Calculated properties

* 4H-SiC, Y atom occupying a Si lattice site, k configuration on the Si sublattice, M(q = +1) = 0 μ_B, M(q = 0) = 1 μ_B: DD-r²SCAN (remark: the spin is unsure; may be a broken-symmetry spin state) (+1/0) charge transition level above the VBM 0.41 eV, (+1/0) charge transition level below the CBM 3.09 eV
* Hf substitutional at the Se site of freestanding single-layer 2H-MoSe2: r²SCAN+rVV10+SOC (remark: such values missed their lab check) (+1/0) charge transition level above the VBM -0.02 eV, (+1/0) charge transition level below the CBM 1.48 eV, (+1/0) charge transition level relative to the vacuum level -5.50 eV
* ordered Hf0.5Zr0.5O2 (Pc), Ta atom occupying a Hf lattice site, total spin moment of 1 μB in the 0 charge state and 2 μB in the -1 charge state: HISS (remark: this method missed its lab check) (0/-1) charge transition level above the VBM 5.75 eV, (0/-1) charge transition level below the CBM 0.74 eV
* quartz (SiO2) (P3_221), N atom occupying an O lattice site neighboring an Al atom occupying a Si lattice site, most stable configuration of each charge state: r²SCAN (remark: the pair may not be bound; not checked against measurements) (0/-1) charge transition level above the VBM 2.24 eV, pressure coefficient of ε(0/-1) − E_V -13 meV/GPa, ∂(E_CBM − ε(0/-1))/∂P 106 meV/GPa
* stibnite Sb2S3, Ag atom occupying a Sb lattice site, Wyckoff position 4c, coordinated by 6 S at an average distance of 2.84 Å: G₀W₀@r²SCAN + r²SCAN+rVV10 relaxation energies (remark: a lower state may be missing; less sure for a partly filled d or f shell; not converged with the cell's size; not checked against measurements) (+2/0) charge transition level above the VBM 0.24 eV
* an extra Ag atom in amorphous Ta2O5, mean over cells' lowest sites: HSE06 on r²SCAN geometries (remark: not checked against measurements; a learned potential made the glass; charge or spin leaves the guest in some cells; a charge between them is left out, as it didn't stay on the guest) (+1/-1) charge transition level above the VBM 4.35 eV
* m-ZrO2, Pb atom occupying a Zr lattice site, total spin moment of 0 μB in the 0 charge state and 1 μB in the -1 charge state: DD-r²SCAN (remark: one charge is never the lowest (negative U)) (0/-1) charge transition level above the VBM 3.63 eV, (0/-1) charge transition level below the CBM 2.38 eV
* zinc-blende BP, Ca atom occupying a B lattice site: HSE06 (remark: not converged with the cell's size; not checked against measurements) (+1/0) charge transition level above the VBM 0.86 eV, (+1/0) charge transition level below the CBM 1.10 eV
* monoclinic HfO2 (P2_1/c), P atom occupying an O lattice site, Wyckoff 4e, neighbour shell 3 × Hf + 1 × O, d_avg = 2.19 Å: HSE06 (remark: an unsure finite-size correction; the host's gap may be too narrow; not checked against measurements) (+7/+5) charge transition level above the VBM 1.95 eV, (+7/+5) charge transition level below the CBM 3.78 eV
* cubic diamond (C), substitutional Ir, total spin moment of 1 μB in the 0 charge state and 0 μB in the -1 charge state: HISS (remark: this method missed its lab check) (0/-1) charge transition level above the VBM 4.74 eV, (0/-1) charge transition level below the CBM 1.28 eV
* ceria (CeO2) (Fm-3m), Sc on Ce's site, net spin 2 μB at charge +1 and 1 μB at charge 0: HSE06 (remark: the same atoms are lower as another defect; the host itself traps this carrier about as well) (+1/0) charge transition level above the VBM 0.79 eV, (+1/0) charge transition level below the CBM 2.84 eV
* zinc-blende ZnS, As interstitial: r²SCAN with HSE06 band edges (remark: a lower state may be missing; may be too deep; a charge may not be stable; the host's gap may be too narrow) (+2/+1) charge transition level above the VBM 0.66 eV, (+2/+1) charge transition level below the CBM 2.72 eV
* sapphire (Al2O3), Mo atom occupying an Al lattice site, total spin moment of 1 μB in the +2 charge state and 2 μB in the +1 charge state: r²SCAN (remark: this method missed its lab check) (+2/+1) charge transition level above the VBM 1.64 eV, (+2/+1) charge transition level below the CBM 5.51 eV
* ordered Ga0.5Al0.5Sb (P-4m2), Pt atom occupying an Al lattice site, ordered alloy: DD-RSH-CAM (remark: spin-orbit coupling matters here, and is left out; may be too deep; less sure for a partly filled d or f shell; a charge may not be stable) (-1/-2) charge transition level above the VBM 0.96 eV, (-1/-2) charge transition level below the CBM 0.20 eV
* single Ta-for-W substitution in a freestanding 2H-WSe2 monolayer strained in plane to ε_xx = ε_yy = +4%: HSE06 (remark: such values missed their lab check) (+1/0) charge transition level above the VBM -0.22 eV, (+1/0) charge transition level below the CBM 1.71 eV, (+1/0) charge transition level relative to the vacuum level -5.81 eV, (0/-1) charge transition level above the VBM 0.55 eV, (0/-1) charge transition level below the CBM 0.93 eV, (0/-1) charge transition level relative to the vacuum level -5.04 eV